the reaction cyclo[CH(SiH2)CHCHCHCH]* → (Cp)* + SiH2* on Si-terminated CoSi2(111); harmonic transition-state theory on RPBE//rev-vdW-DF2; log10(kf/s⁻¹) at 200 °C: 9.4; log10(kf/s⁻¹) at 300 °C: 10.0; log10(kf/s⁻¹) at 400 °C: 10.5; log10(k_rev/s⁻¹) at 300 °C, per site at unit coverages: 7.9
the reaction MoCpN* → Mo(Cp)* + N* on Mo(111); harmonic transition-state theory on RPBE//rev-vdW-DF2; log10(kf/s⁻¹) at 200 °C: 5.0; log10(kf/s⁻¹) at 300 °C: 6.4; log10(kf/s⁻¹) at 400 °C: 7.3; log10(k_rev/s⁻¹) at 300 °C, per site at unit coverages: 2.7
elementary step N2O* + * → N2* + O* on Ni(111); harmonic transition-state theory on optB88-vdW//rev-vdW-DF2 (remark: the same calculation in rev-vdW-DF2 missed its lab check on barriers); log10(kf/s⁻¹) at 200 °C: 11.9; log10(kf/s⁻¹) at 300 °C: 12.0; log10(kf/s⁻¹) at 400 °C: 12.1; log10(k_rev/s⁻¹) at 300 °C, per site at unit coverages: -13.2; log10 of the reactive sticking coefficient at 300 °C: -0.1
the reaction HCHO* → CH2* + O* on Si-terminated hexagonal MoSi2(10-11); harmonic transition-state theory on RPBE//rev-vdW-DF2; log10(kf/s⁻¹) at 200 °C: 0.9; log10(kf/s⁻¹) at 300 °C: 3.0; log10(kf/s⁻¹) at 400 °C: 4.5; log10(k_rev/s⁻¹) at 300 °C, per site at unit coverages: -6.0; log10 of the reactive sticking coefficient at 300 °C: -3.1